Simulation summary

YMg2Au2Ga2 (R-3m) was studied in r2SCAN, where its reflectance trough wavelength equals 610 nm and its reflectance at the dip minimum equals 38 %.
Within r2SCAN, Sr<sub>2</sub>Ga<sub>7</sub>Si (P-4m2, #115) is found to have a reflectance trough wavelength of 540 nm and a reflectance at the dip minimum of 58 %.
SrLa3Se4 (Cmmm) was studied in r2SCAN+rVV10, where its reflectance trough wavelength equals 440 nm and its reflectance at the dip minimum equals 7 %.
ScPdCuGa (F-43m, #216) was studied in r2SCAN, where its reflectance trough wavelength equals 430 nm and its reflectance at the dip minimum equals 31 %.
Within r2SCAN, Mg2InN (P63/mmc) is found to have a reflectance trough wavelength of 420 nm and a reflectance at the dip minimum of 54 %.
Within r2SCAN, half-Heusler MgNiBi is found to have a reflectance trough wavelength of 600 nm and a reflectance at the dip minimum of 16 %.
Y5GaTe4 (I4/m) was studied in r2SCAN+rVV10, where its reflectance trough wavelength equals 400 nm and its reflectance at the dip minimum equals 26 %.
Within r2SCAN, ThS (Fm-3m) is found to have a reflectance trough wavelength of 400 nm and a reflectance at the dip minimum of 18 %.